Cu3Ni4Zn(100) surface (space group I4/mmm, tetragonal), 4.0 Å thick film; HISS (remark: doubtful: it includes the strain energy of another functional's geometry); surface energy: 0.73 J/m2
Lu2MgO6Ti (space group P21/c, monoclinic); DFT (r2SCAN); hole mass (harmonic mean over directions): 1.364 m_e
Nb2Si6Ta(001) surface (space group C222, orthorhombic), 19.7 Å thick film; MS-B86bl; calculated band gap: 0.00 eV
beta-Mg2Si(311) surface, 17.2 Å thick film; DFT (r2SCAN); ionization potential: 3.84 eV
Zn2Mo3O8 (space group P63mc), As substituting for O (next to 2 Mo and 1 Zn), 1 in 16; hybrid DFT (HSE06) (remark: doubtful: it includes the strain energy of another functional's geometry); substitution energy: 5.78 eV
Hf4N5Nb (space group I4/m, tetragonal); DFT (PBEsol); elastic constant C33: 666.1 GPa; elastic constant C44: 128.8 GPa; Poisson's ratio (Hill average): 0.256; longitudinal speed of sound in a polycrystal: 6.320 km/s; transverse speed of sound in a polycrystal: 3.619 km/s; elastic Debye temperature: 534.3 K
ordered Hf0.5Ti0.5Br3 (space group P-31m, trigonal); vdW-DF2; density of states within about 0.4 eV of the Fermi level: 0.491 states/eV per atom; spin polarisation near the Fermi level: 54.67 %; largest spin moment on one atom: 0.626 μB
Al2C3Ti4W (space group R3m, rhombohedral), neutral V_Ti defect (site 1 of 4), 40-atom supercell, referenced to the pure elements; AM05 (remark: doubtful: it includes the strain energy of another functional's geometry); formation energy: 6.87 eV
AgAl3Ni(11-20) surface (space group R3m, rhombohedral), 8.5 Å thick film; hybrid DFT (HSE06) (remark: doubtful: it includes the strain energy of another functional's geometry); surface energy: 1.13 J/m2
β-TeI (space group C2/m), neutral Te vacancy (5-fold site), 24-atom cell; r2SCAN+D3(BJ); mean outward shift of the defect site's first shell of neighbours: -0.037 Å; largest shift of a host atom: 0.383 Å
ordered Al0.5Ga0.5P0.5Sb0.5 (space group Pm, monoclinic); HSE12; calculated band gap: 0.96 eV
GaPtRh6 (space group C2/m, monoclinic), neutral Pt_Ga defect, 32-atom supercell, referenced to the pure elements; hybrid DFT (HSE06) (remark: doubtful: it includes the strain energy of another functional's geometry); formation energy: 1.61 eV
Ta2Al (space group I41/amd), (001) surface, 6.5 Å film; rev-vdW-DF2; work function: 4.69 eV
ordered Mg0.2Hg0.8S0.2Se0.8 (space group Cm, monoclinic); B3LYP; calculated band gap: 0.24 eV
PtSSi (space group Pca21, orthorhombic); EV93; mean electronic relative permittivity: 14.25; long-wavelength refractive index (mean over directions): 3.774
Ga6PdRu5(001) surface (space group Immm, orthorhombic), 6.4 Å thick film; DFT (r2SCAN) (remark: doubtful); density of states within about 0.2 eV of the Fermi level: 0.946 states/eV per atom
Ge2NbRu3(110) surface (space group P4/mmm, tetragonal), 6.3 Å thick film; rev-vdW-DF2; work function: 4.74 eV
Mg6O8Sn (space group Fm-3m, cubic); SevenNet-0 (machine-learned potential); bulk modulus: 128 GPa
In4TaNb3O16 (space group C2); DFT (PBEsol); electron effective mass: 2.34 m_e
Ag3BaO6Sr2 (space group C2/m, monoclinic); SevenNet-l3i5 (machine-learned potential); formation energy: -1.45 eV/atom
Mo3Se7TaTe (space group P3m1, trigonal), neutral Se_Mo defect (site 2 of 3), 36-atom simulation cell; hybrid DFT (HSE06); density of states within about 0.4 eV of the Fermi level: 0.225 states/eV per atom
NaCaIrH6 (space group F-43m), neutral Na vacancy, 72-atom cell; DFT (PBEsol); net spin moment of the cell: 1 μB; largest spin moment on one atom: 0.076 μB
Ge2IrTi2(101) surface (space group P4/mnc, tetragonal), 9.6 Å thick film; hybrid DFT (HSE06); density of states within about 0.2 eV of the Fermi level: 0.411 states/eV per atom
C3In2N3Zr8 (space group P-3m1, trigonal), neutral V_N defect (site 2 of 2), 48-atom supercell, referenced to the pure elements; optB88-vdW (remark: doubtful: it includes the strain energy of another functional's geometry); formation energy: 4.86 eV
MoS4Ta (space group P-6m2, hexagonal), neutral V_Mo defect, 24-atom supercell, referenced to the pure elements; PET-OMAD-S (machine-learned potential) (remark: doubtful: it includes the strain energy of another functional's geometry); formation energy: 6.64 eV
SbSc2Se(001) surface (space group Pmmn, orthorhombic), 13.8 Å thick film; DFT-LDA (remark: doubtful: it includes the strain energy of another functional's geometry); surface energy: 1.14 J/m2
As4NiPdSr2 (space group Pm, monoclinic), Cu_Pd defect, 1 out of 4; DFT (PBEsol); density of states within about 0.4 eV of the Fermi level: 0.407 states/eV per atom
Sn5S6Se4 (space group Cm), Al substituting for Sn (next to 6 S), 1 in 10; optB86b-vdW (remark: doubtful: it includes the strain energy of another functional's geometry); substitution energy: -0.67 eV
Zr5Ge3 (space group P63/mcm), Ta substituting for Zr (15-fold site), 10% Ta; rev-vdW-DF2; density of states within about 0.4 eV of the Fermi level: 0.600 states/eV per atom
Al2N3Sc (space group P3m1, trigonal), neutral V_N defect (site 4 of 6), 48-atom simulation cell; DFT-LDA; calculated widest gap near the Fermi level: 1.404 eV; calculated gap between filled and empty levels: 0.000 eV
ordered BaIn0.5Ga1.5O4 (space group R-3m, rhombohedral); DFT (r2SCAN) (remark: doubtful: the cell and its end members may not have kept one structure); energy of mixing from BaIn2O4 and BaGa2O4 in the Fd-3m structure: -1.302 meV/atom
Au2LaMgZn2 (space group P-3m1, trigonal); PET-MAD-S 1.6 (machine-learned potential); formation energy: -0.61 eV/atom